DFT results

gaseous Sb(CF3)2⁺, singlet, rearranged, cation of: bis(trifluoromethyl)antimony by ωB97X-D3(BJ) => shortest antimony–carbon distance 2.222 Å